Simulation summary

According to r2SCAN+D3(BJ)-ATM, MgLu2GeO6 [R3, No. 146] has an electron effective mass of 0.43 m_e.
At the DFT-r2SCAN level, Tl2NaInF6 [I4/m, No. 87] shows an electron effective mass of 0.54 m_e.
At the DFT-PBEsol level, ordered Cs1.5Rb0.5PdSe2 [C2, No. 5] (remark: doubtful) shows an electron effective mass of 0.84 m_e.
According to r2SCAN+D3(BJ)-ATM, KSr2Nb3O10 [P4/mmm, No. 123] has an electron effective mass of 0.44 m_e.
At the LAK level, CsIn2NbTe4 [I-42m, No. 121] shows an electron effective mass of 0.83 m_e.
According to DFT-r2SCAN, ordered Cd0.375Zn0.625S [P3m1, No. 156] has an electron effective mass of 0.18 m_e.
According to DFT-r2SCAN, Ca2SrBr6 [P-62m, No. 189] has an electron effective mass of 0.61 m_e.
At the DFT (LDA) level, CuAuC8N6 [Cm] (remark: doubtful) shows an electron effective mass of 8.62 m_e.